| Formula | Symmetry | Case | Method | Remark | Result |
|---|---|---|---|---|---|
| Pt-Al compound Pt<sub>2</sub>Al<sub>3</sub> | #164 | Ru<sub>Pt</sub> defect, on 1 of 18 sublattice sites | OFR2 | - | density of states within about 0.4 eV of the Fermi level 0.220 states/eV per atom |
| InSb<sub>3</sub>S<sub>6</sub> | #11 | freestanding sheet, thickness of 2 layers | rVV10 | doubtful: the cells may differ in a second way, such as a distortion that only some of them made, so their differences needn't come from the stated change | mean spacing of the layers 10.53 Å |
| AlAg<sub>2</sub>TeSe<sub>4</sub> | #1 | Ge<sub>Al</sub> defect, on 1 of 4 sublattice sites | DFT (LDA) | doubtful: it includes the strain energy of another functional's geometry | substitution energy 1.38 eV |
| HgZnSSe | P2221 | (110) surface, 12.2 Å film | WC | doubtful: it includes the strain energy of another functional's geometry | surface energy 0.26 J/m2 |
| Sc<sub>2</sub>MnS<sub>4</sub> (scandium manganese sulfide) | #141 | In<sub>Sc</sub> defect, on 1 of 8 sublattice sites | PBEsol+DMFT | not the ground state | largest lasting moment of a d shell in the paramagnet 4.704 μB; largest instantaneous moment of a d shell 4.736 μB |
| Sc<sub>6</sub>Ru<sub>5</sub>Ge (scandium ruthenium germanide) | #71 | (001) surface plane, 13.5-Å-thick slab | r2SCAN+D3(BJ)-ATM+SOC | - | calculated band gap 0.00 eV |
| LaCuIn2 | Cmcm | (110) surface, 8.3 Å film | DFT-HSE06 | - | density of states within about 0.2 eV of the Fermi level 0.625 states/eV per atom |
| Ba4PdZn3 | Pmm2 | Hg substituting for Zn (site 3 of 3), 1 in 12 | DFT-HSE06 | - | density of states within about 0.4 eV of the Fermi level 0.708 states/eV per atom |